Computed values

Task: estimate the HSE06 + SOC result for the junction between In$_{0.25}$Al$_{0.6875}$Ga$_{0.0625}$As and Al$_{0.0625}$Ga$_{0.9375}$As$_{0.625}$P$_{0.375}$, strained to GaAs (001).
Answer: E$_c$(Al$_{0.0625}$Ga$_{0.9375}$As$_{0.625}$P$_{0.375}$) - E$_c$(In$_{0.25}$Al$_{0.6875}$Ga$_{0.0625}$As) 0.0218 eV, E$_v$(In$_{0.25}$Al$_{0.6875}$Ga$_{0.0625}$As) - E$_v$(Al$_{0.0625}$Ga$_{0.9375}$As$_{0.625}$P$_{0.375}$) -0.145 eV, theoretical energy gap of In$_{0.25}$Al$_{0.6875}$Ga$_{0.0625}$As 1.79 eV and theoretical energy gap of Al$_{0.0625}$Ga$_{0.9375}$As$_{0.625}$P$_{0.375}$ 1.67 eV

Task: estimate the r²SCAN+rVV10 with HSE06 band edges result for F-43m AlP(111)A on R-3m RbTmO2(10-14) (remark: 4f levels left out).
Answer: E$_v$(AlP) - E$_v$(RbTmO$_2$) 2.83 eV and E$_c$(AlP) - E$_c$(RbTmO$_2$) -0.0213 eV

Q: What does r²SCAN+rVV10 with HSE06 band edges give for Fm-3m HfN(100) on Fm-3m Li2Se(110) (remark: this method failed a lab check: a barrier's change between two metals on one substrate)?
A: The Schottky barrier Φ$_n$ is 0.697 eV and the Schottky barrier Φ$_p$ is 2.98 eV.

Q: What does r²SCAN+rVV10 give for a KHoS$_2$(0001)/monoclinic alumina(100) stack?
A: The work of separation (WoS) is 0.205 J/m², the shortest nearest-neighbour distance across the interface is 2.85 Å and the interfacial dipole energy is -0.312 eV.